first intermediate in the aqueous cleavage of the B-N bond of B(NH2)2-NHB(NH2)2 (a cluster model of boron nitride) by acid hydrolysis with H3O⁺, 3 further explicit waters, etchant at 1 mol/L, associative path; at this point: adduct; ωB97M-V/SMD//B3LYP-D4; Wiberg bond index (WBI) for the B-N bond to the departing group 0.89; IAO-derived charge of the boron center 0.77 e; leaving-nitrogen IAO charge -0.85 e; B-O WBO (newly formed bond) 0.60
third intermediate in the aqueous cleavage of the B-N bond of B(NH2)(OH)-NHB(NH2)2 (a cluster model of boron nitride) by HF, 3 further explicit waters, etchant at 1 mol/L, associative path; at this point: adduct; ωB97M-V/SMD//B3LYP-D4; Wiberg bond index (WBI) for the B-N bond to the departing group 0.60; IAO-derived charge of the boron center 0.90 e; leaving-nitrogen IAO charge -0.73 e; B-F WBO (newly formed bond) 0.70